First-principles data

Ag2HgZrS2TeSe (P1) was studied in LDA, where its hole conductivity effective mass (directional harmonic mean) equals 0.704 m₀. HgGa2S2Se2 (C2) (at 1 gigapascals) was studied in r²SCAN, where its theoretical minimum direct band gap equals 1.679 eV.